Calculated properties

| Crystal | Space group | System | Functional | Remark | Formation energy [eV/atom] | expt. |
|---|---|---|---|---|---|---|
| In2BrI | C2/m | - | DFT-PBEsol | - | -0.66 | - |
| SiGeO4 | C2221 | - | SevenNet-0 (machine-learned potential) | - | -2.24 | - |
| Zr2N2ClBr | R3m, #160 | - | PET-OMat-S+D3(BJ) (machine-learned potential) | - | -1.98 | - |
| β-GaSe | P6_3/mmc, #194 | 2D sheet, number of layers: 1 | r2SCAN+D4 | doubtful: it includes the strain energy of another functional's geometry | -0.63 | - |
| PbSnO2Cl2 | Pc | - | rev-vdW-DF2 | - | -1.34 | - |
| Al6Te3Se2S | - | sheet | DFT-r2SCAN | - | -0.62 | - |
| AlIn2Ga5As8 (aluminum indium gallium arsenide) | Cm, #8 | - | DFT-r2SCAN | - | -0.44 | - |
| HfN (hafnium nitride) | P6_3/mmc, #194 | - | DFT-PBE | doubtful: it includes the strain energy of another functional's geometry | -1.85 | HfN (cubic, Fm-3m): formation enthalpy = -88.24 kcal/mol |
| NbW2S6 (niobium tungsten sulfide) | Cm, #8 | - | r2SCAN+D3(BJ) | - | -1.09 | - |
| GeSb2SeTe3 | R3m | sheet, 1 layer | PET-OMat-S (machine-learned potential) | doubtful: it includes the strain energy of another functional's geometry | -0.11 | - |
| TiSe | Pnma | - | DFT-PBEsol | - | -1.21 | TiSe (phase not stated): formation enthalpy = -222 kJ/mol (298.15 K, provisional value, uncertainty 42 kJ/mol, phase homogeneity range uncertain, calorimetry) |
| BaSrTi2O6 (barium strontium titanium oxide) | R3m, #160 | - | DFT-PBE | - | -3.12 | - |